Computed values

compound & symmetry & functional & ρ$_{calc}$ [g/cc] & energy above the lowest-energy combination of other phases [meV per atom] & cohesive energy per atom [eV per atom] & DOS(E$_F$) [per eV per atom] & expt. \\
\hline
NbO & Pm-3m & r²SCAN & 7.23 & -51 & 6.85 & 0.35 & density = 7.3 g/cm³ (X-ray), cohesive energy = 7.3 eV per atom (heat of atomization of crystalline solid) \\